Simulation summary

1. bare Mo(110) surface, reaction MoO2Cl2 → MoOCl2* + O* at a full inhibitor layer of methanesulfonic acid (bound by MeSO3H → CH3SO3* + ½ H2; 5.9 per nm²), 1.54 nm² cell, gas at 10 Pa: transition-state theory on r2SCAN+rVV10 (remark: not checked against measurements; an inhibitor lifts off the surface, over an unknown barrier; from a constrained structure, not a true saddle; includes a rearrangement of the surface; the inhibitors move aside, over an unknown barrier; the product can fall back, so it assumes a further step that takes 1 s; the top may be a constrained point on the way into the layer; with estimated vibrations) lg(r_net / s⁻¹) per site, competing pathways excluded, T = 250 °C -5.2, lg(r_net / s⁻¹) per site, competing pathways excluded, T = 400 °C -6.9, lg(r_net / s⁻¹) per site, competing pathways excluded, T = 550 °C -8.2
2. methylated a-SiO2 (SiOCH model) with 2.8 Si-CH3 and 1.4 OH per nm², reaction RuCpEt(CO)2 → Ru(C5H5)Et(CO)* + CO (RuCpEt(CO)2 = dicarbonyl(cyclopentadienyl)(ethyl)ruthenium), 1.45 nm² cell, gas at 10 Pa: transition-state theory on r2SCAN+rVV10 (remark: this method missed its lab check on sticking probabilities; one patch of a glass that a learned potential made; the slab may have a lower form; with estimated vibrations) lg(r_net / s⁻¹) per site, competing pathways excluded, T = 150 °C -18.5, lg(r_net / s⁻¹) per site, competing pathways excluded, T = 250 °C -15.1, lg(r_net / s⁻¹) per site, competing pathways excluded, T = 350 °C -12.9, lg(r_net / s⁻¹) per site, competing pathways excluded, T = 450 °C -11.3
3. amorphous MoO3 slab with a surface OH density of 4.1 per nm², modeling the native oxide on molybdenum, reaction HfCp2Me2 → HfC12H16* (in which its Hf-C bond parts; HfCp2Me2 = bis(cyclopentadienyl)dimethylhafnium), 1.46 nm² cell, gas at 10 Pa: transition-state theory on r2SCAN+rVV10 (remark: this method missed its lab check on sticking probabilities; a spin crossing wasn't calculated; an upper limit; no saddle was found; one patch of a glass that a learned potential made) lg(r_net / s⁻¹) per site, competing pathways excluded, T = 150 °C 4.1, lg(r_net / s⁻¹) per site, competing pathways excluded, T = 250 °C 4.1, lg(r_net / s⁻¹) per site, competing pathways excluded, T = 350 °C 4.1, lg(r_net / s⁻¹) per site, competing pathways excluded, T = 450 °C 4.0
4. bare Ru(0001) surface, reaction CoCp(CO)2 → Co(C5H5)(CO)* + CO* (CoCp(CO)2 = dicarbonyl(cyclopentadienyl)cobalt) at a full inhibitor layer of butanethiol (bound by BuSH → C4H9S* + ½ H2; 5.7 per nm²), 1.57 nm² cell, gas at 10 Pa: transition-state theory on rev-vdW-DF2//r2SCAN+rVV10 (remark: not checked against measurements; a spectator ligand has slipped on or left its metal; the inhibitors move aside, over an unknown barrier; the product can fall back, so it assumes a further step that takes 1 s; the top may be a constrained point on the way into the layer; with estimated vibrations) lg(r_net / s⁻¹) per site, competing pathways excluded, T = 150 °C -40.2, lg(r_net / s⁻¹) per site, competing pathways excluded, T = 250 °C -35.3, lg(r_net / s⁻¹) per site, competing pathways excluded, T = 350 °C -32.0
5. a-HfO2 slab with 6.7 surface OH per nm², reaction O-H* + Ru(dmpd)2 → O-Ru(dmpd)* + Hdmpd (Ru(dmpd)2 = bis(2,4-dimethylpentadienyl)ruthenium), 1.19 nm² cell, gas at 10 Pa: transition-state theory on optB88-vdW//r2SCAN+rVV10 (remark: r2SCAN+rVV10 missed its lab check on sticking probabilities; an approximate top, which may be no true saddle; one patch of a glass that a learned potential made; the saddle may be that of another motion) lg(r_net / s⁻¹) per site, competing pathways excluded, T = 150 °C -3.4, lg(r_net / s⁻¹) per site, competing pathways excluded, T = 250 °C -0.5, lg(r_net / s⁻¹) per site, competing pathways excluded, T = 350 °C -0.2, lg(r_net / s⁻¹) per site, competing pathways excluded, T = 450 °C -0.3
6. amorphous Si3N4 with 4.3 NH2 and 4.3 NH per nm², reaction N-H* + MoCl5 → N-MoCl4* + HCl at a full inhibitor layer of CF3C2H4SH (bound by CF3C2H4SH + NH2* → C3H4SF3* + NH3; 3.4 per nm²), 1.16 nm² cell, gas at 10 Pa: transition-state theory on HSE06-D3(BJ)//r2SCAN+rVV10 (remark: not checked against measurements; from a constrained structure, not a true saddle; its edge-sharing tetrahedra may be unusually reactive; one patch of a glass that a learned potential made; the separated products may be too high; the slab has a lower form; with estimated vibrations) lg(r_net / s⁻¹) per site, competing pathways excluded, T = 250 °C -7.2, lg(r_net / s⁻¹) per site, competing pathways excluded, T = 400 °C -6.1, lg(r_net / s⁻¹) per site, competing pathways excluded, T = 550 °C -5.3
7. bare W(110) surface, reaction [C4H7O]* + Mo(NtBu)2(NMe2)2 → NMe2* + [C4H7O]Mo(NtBu)2(NMe2)* (Mo(NtBu)2(NMe2)2 = bis(tert-butylimido)bis(dimethylamido)molybdenum) at a full inhibitor layer of butanal (bound by butanal → C4H7O* + ½ H2; 4.0 per nm²), less one molecule per cell,, 1.48 nm² cell, gas at 10 Pa: transition-state theory on r2SCAN+rVV10 (remark: not checked against measurements; an unconfirmed saddle; its electronic state is in doubt; the product can fall back, so it assumes a further step that takes 1 s; with estimated vibrations) lg(r_net / s⁻¹) per site, competing pathways excluded, T = 150 °C -16.6, lg(r_net / s⁻¹) per site, competing pathways excluded, T = 250 °C -15.1, lg(r_net / s⁻¹) per site, competing pathways excluded, T = 350 °C -15.6
8. amorphous Al2O3 substrate (OH density 7.2/nm²) after the Ru(EtCp)2 precursor chemisorbs on O-H* and loses one ligand as EtCpH to leave O-Ru(EtCp)*, reaction Ru(EtCp)* + H2 → RuH(EtCp)* + H* (with that H on an atom that held the fragment), 1.11 nm² cell, gas at 10 Pa: transition-state theory on ωB97M-V//r2SCAN+rVV10 (remark: not checked against measurements; one patch of a glass that a learned potential made; the adsorbed molecule has a nearly broken bond; the product can fall back, so it assumes a further step that takes 1 s; the slab has a lower form) lg(r_net / s⁻¹) per site, competing pathways excluded, T = 150 °C -13.2, lg(r_net / s⁻¹) per site, competing pathways excluded, T = 250 °C -12.7, lg(r_net / s⁻¹) per site, competing pathways excluded, T = 350 °C -12.4, lg(r_net / s⁻¹) per site, competing pathways excluded, T = 450 °C -12.1
9. bare TiN(100), reaction Mo(NMe2)4 → C8H23MoN4* + H* (by C-H scission, on the surface's metal atoms; Mo(NMe2)4 = tetrakis(dimethylamido)molybdenum) at a full inhibitor layer of aniline (bound by aniline → C6H6N* + ½ H2; 4.5 per nm²), 1.78 nm² cell, gas at 10 Pa: transition-state theory on optB88-vdW//r2SCAN+rVV10 (remark: not checked against measurements; from a constrained structure, not a true saddle; its electronic state is in doubt; the final products' energy is unknown; the inhibitors move aside, over an unknown barrier; with estimated vibrations) lg(r_net / s⁻¹) per site, competing pathways excluded, T = 150 °C -48.0, lg(r_net / s⁻¹) per site, competing pathways excluded, T = 250 °C -40.1, lg(r_net / s⁻¹) per site, competing pathways excluded, T = 350 °C -34.7
10. Cl-terminated Si(100)-(2×1), one Cl per surface dimer atom, reaction Cl* + SiMe3(NMe2) → NMe2* + SiMe3Cl (SiMe3(NMe2) = (dimethylamino)trimethylsilane), 1.18 nm² cell, gas at 10 Pa: transition-state theory on r2SCAN+rVV10 (remark: this method missed its lab check on sticking probabilities; a higher saddle may lie on the way) lg(r_net / s⁻¹) per site, competing pathways excluded, T = 150 °C -22.1, lg(r_net / s⁻¹) per site, competing pathways excluded, T = 250 °C -18.7, lg(r_net / s⁻¹) per site, competing pathways excluded, T = 350 °C -16.3, lg(r_net / s⁻¹) per site, competing pathways excluded, T = 450 °C -14.6
11. Si0.5Ge0.5(100), with OH on each dimer's Si and H on its Ge, on alternate sides of the row, reaction Ge-H* + BuSH → Ge-SBu* + H2 (BuSH = butanethiol), 1.22 nm² cell, gas at 10 Pa: transition-state theory on rev-vdW-DF2//r2SCAN+rVV10 (remark: this method missed its lab check on sticking probabilities; one random arrangement of the alloy; with estimated vibrations) lg(r_net / s⁻¹) per site, competing pathways excluded, T = 150 °C -11.5, lg(r_net / s⁻¹) per site, competing pathways excluded, T = 250 °C -9.5, lg(r_net / s⁻¹) per site, competing pathways excluded, T = 350 °C -8.1, lg(r_net / s⁻¹) per site, competing pathways excluded, T = 450 °C -7.1
12. bare Cu(111) surface, reaction Ru(EtCp)2 → C14H17Ru* + H* (by C-H scission; Ru(EtCp)2 = bis(ethylcyclopentadienyl)ruthenium) at a full inhibitor layer of hexanethiol (bound by HexSH → C6H13S* + ½ H2; 6.1 per nm²), less one molecule per cell,, 1.48 nm² cell, gas at 10 Pa: transition-state theory on r2SCAN+rVV10 (remark: not checked against measurements; a higher saddle may lie on the way; an unconfirmed saddle; assumes that the H is carried off; the inhibitors move aside, over an unknown barrier; with estimated vibrations) lg(r_net / s⁻¹) per site, competing pathways excluded, T = 150 °C -24.9, lg(r_net / s⁻¹) per site, competing pathways excluded, T = 250 °C -20.2, lg(r_net / s⁻¹) per site, competing pathways excluded, T = 350 °C -17.0
13. a-TiO2 slab with 4.1 surface OH per nm², reaction O-H* + TiCl4 → O-TiCl3* + HCl at a full inhibitor layer of acetic acid (bound by AcOH + OH* → C2H3O2* + H2O; 4.1 per nm²), less one molecule per cell,, 1.46 nm² cell, gas at 10 Pa: transition-state theory on HSE06-D3(BJ)//r2SCAN+rVV10 (remark: not checked against measurements; one patch of a glass that a learned potential made; with estimated vibrations) lg(r_net / s⁻¹) per site, competing pathways excluded, T = 150 °C 4.3, lg(r_net / s⁻¹) per site, competing pathways excluded, T = 250 °C 4.2, lg(r_net / s⁻¹) per site, competing pathways excluded, T = 350 °C 4.1
14. hydroxylated monoclinic ZrO2(-111), with 4.5 bridging OH per nm², reaction C5H7O2* + H* → Hacac at a full inhibitor layer of acetylacetone (enol) (bound by Hacac + OH* → C5H7O2* + H2O; 3.0 per nm²), 1.33 nm² cell: transition-state theory on ωB97M-V//r2SCAN+rVV10 (remark: r2SCAN+rVV10 missed its lab check on layers' densities and losses; a higher saddle may lie on the way; from a constrained structure, not a true saddle; the loss may only thin the layer; with estimated vibrations) lg(r_net / s⁻¹) per site, competing pathways excluded, T = 150 °C -23.3, lg(r_net / s⁻¹) per site, competing pathways excluded, T = 250 °C -16.3, lg(r_net / s⁻¹) per site, competing pathways excluded, T = 350 °C -11.5, lg(r_net / s⁻¹) per site, competing pathways excluded, T = 450 °C -8.0